Simulation summary

Calculations on the reaction Sn (second layer) + Si (top layer) → Sn (top layer) + Si (second layer) (direct exchange between the top two layers; the two bonded atoms swap places directly, with no adatom or vacancy to help) on H-covered Si(001)-2×1, strained by +1.5% in its plane (2.44 nm² cell) with RPBE//r2SCAN+rVV10 (remark: not checked against measurements) yield a reaction energy of 0.05 eV.
With rev-vdW-DF2//r2SCAN+rVV10, we obtain for the reaction O-H* + Hf(NMe2)4 → O-Hf(NMe2)3* + HNMe2 (Hf(NMe2)4 = tetrakis(dimethylamido)hafnium) at a full inhibitor layer of trimethoxy(propyl)silane (bound by Si(nPr)(OMe)3 + H* → SiC5H13O2* + CH4O; 2.5 per nm²), less one molecule per cell, on amorphous HfO2 surface bearing 6.7 OH groups per nm² (in-plane cell area 1.19 nm²) (remark: not checked against measurements; one patch of a glass that a learned potential made) a final-state energy with products adsorbed, relative to reactants at infinite separation of -0.61 eV and a ΔEr for non-interacting reactants going to non-interacting products of -0.05 eV.
Calculations on the reaction Ru(PhEt)(Et-chd) → Ru(PhEt)* + Et-chd (Ru(PhEt)(Et-chd) = (1-ethyl-1,4-cyclohexadiene)(ethylbenzene)ruthenium) at a full inhibitor layer of bis(dimethylamino)dimethylsilane (bound by SiMe2(NMe2)2 + H* → SiC4H12N* + C2H7N; 2.1 per nm²), less one molecule per cell, on amorphous SiO2 surface bearing 4.1 OH groups per nm² (in-plane cell area 1.45 nm²) with r2SCAN+rVV10 (remark: not checked against measurements; one patch of a glass that a learned potential made; other bonds change too; the reference layer relaxed to a lower form; the slab has a lower form) yield a final-state energy with products adsorbed, relative to reactants at infinite separation of 0.82 eV and a ΔEr for non-interacting reactants going to non-interacting products of 2.49 eV.
With r2SCAN+rVV10//rev-vdW-DF2, we obtain for the bond scission of adsorbed CH3CH2OH that gives CH3CHOH* and H* on ruthenium (0001) (remark: not checked against measurements) a reaction energy E_rxn, non-interacting separate adsorbates of -0.31 eV.
Calculations on HBr(ads) → Br(ads) + H(ads) on Mo(110) with 6.2 Br atoms per nm² preadsorbed (slab cell with a surface area of 1.12 nm²) with r2SCAN+rVV10//rev-vdW-DF2 (remark: not checked against measurements) yield a reaction energy E_rxn, non-interacting separate adsorbates of -2.44 eV.
Calculations on SiIOH_ads → SiOH_ads + I_ads on silicon-terminated Mo3Si(110) with RPBE//rev-vdW-DF2 (remark: not checked against measurements) yield a reaction energy E_rxn, non-interacting separate adsorbates of -0.13 eV.
Calculations on the reaction Ti(CH3CH(CH3)OH)N* → TiN* + CH3CH(CH3)OH* on N/Ti-terminated TiN(100) with rev-vdW-DF2 (remark: this method puts whole depositions too far uphill) yield a reaction energy E_rxn, non-interacting separate adsorbates of 0.44 eV.
Calculations on the reaction O-H* + SiMe2(tBu)(NMe2) → O-SiMe2(tBu)* + HNMe2 (SiMe2(tBu)(NMe2) = (tert-butyl)(dimethylamino)dimethylsilane) on amorphous Al2O3 surface bearing 7.2 OH groups per nm² (in-plane cell area 1.11 nm²) with ωB97M-V//r2SCAN+rVV10 (remark: not checked against measurements; one patch of a glass that a learned potential made; the slab has a lower form) yield a final-state energy with products adsorbed, relative to reactants at infinite separation of -1.49 eV, a ΔEr for non-interacting reactants going to non-interacting products of -1.07 eV and an energy cost of desorbing the volatile by-product of 0.41 eV.
With RPBE//rev-vdW-DF2, we obtain for the elementary step *IrF6 + *AlH3 → *IrF5 + *AlH3F on the Ir(111) surface (remark: this method puts whole depositions too far uphill; a bond is so stretched that an adsorbate may be little more than its pieces) a reaction energy E_rxn, non-interacting separate adsorbates of -2.72 eV.
With RPBE//r2SCAN+rVV10, we obtain for the reaction Si2H5* → SiH(SiH3)* + H* (decomposition of an adsorbed fragment; the group's H moves to a surface Si atom that is three or more bonds from its site, and its Si atom bonds to a surface Si atom that is bonded to its site) at the two atoms of one dimer (Si-Si2H5 and Si-H) on otherwise adsorbate-free Si0.5Ge0.5(001) 2×1 surface, epitaxially strained to Si (−2.0%) (in-plane supercell area 2.36 nm²) (remark: not checked against measurements; one random arrangement of the alloy) a reaction energy of 0.68 eV.
Calculations on the etch step *TiF2 + HF(g) → *TiF2-F + H (on 1 F) (HF splitting its H-F bond) on fluorinated anatase TiO2(101), with 5.2 terminal F and 5.2 bridging F per nm² (1.16 nm² cell) with RPBE//r2SCAN+rVV10 (remark: not checked against measurements; other bonds change too; the product isn't quite the equation's) yield a ΔE (separated reactants → product) of 0.08 eV.
With RPBE//rev-vdW-DF2, we obtain for the elementary step CH2CO* + * → CH2* + CO* on Si-terminated CoSi2(111) (remark: not checked against measurements) a reaction energy E_rxn, non-interacting separate adsorbates of -0.30 eV.